wurtzite AlP (P63mc)
functional: WC
calculated band gap: 1.8 eV
measured: AlP (F-43m): band gap 2.45 eV (300 K)